GeTiO3 (P4mm, #99), external pressure of 8 GPa
functional: OFR2
computed direct gap E_g,dir: 2.490 eV

AuAl (Cmcm, #63)
functional: LDA
computed bandgap: 0.0 eV
observed: AuAl (phase not stated): band gap 0 eV (metallic, no gap)

Na3Ba3Sb2Bi (P-62m), +2.4% shear strain between [11-20] and [0001]
functional: r2SCAN
hole eff. mass (directional harmonic avg.): 0.284 m0
strain energy: 1.527 meV atom⁻¹
τ_shear: 0.566 GPa

Rb2SnPo2 (Ibam, #72)
functional: r2SCAN
effective mass of electrons: 0.82 m0

Sr4Zn (I4/mmm, #139), +2.4% (100) biaxial strain
functional: PBEsol
volume: 44 A^3/atom

Ba3Nb2TiO9 (P-3m1, #164)
functional: MS-B86bl
remark: doubtful: it includes the strain energy of another functional's geometry
ΔE_f: -2.9 eV per atom

SrBi2O6 (P-31m, #162), external pressure of 2.5 GPa
functional: r2SCAN
effective mass of electrons: 0.40 m0

YGe (F-43m, #216)
functional: HSE06
remark: doubtful: it includes the strain energy of another functional's geometry
ΔE_f: 0.2 eV per atom